Simulation summary

the reaction Co(acac)3* → Co(acac)2* + acac* on Al/Co-terminated CoAl(110), acac: acetylacetonate | optB88-vdW//rev-vdW-DF2 (remark: this method puts whole depositions too far uphill) | reaction energy (each species adsorbed separately): -1.31 eV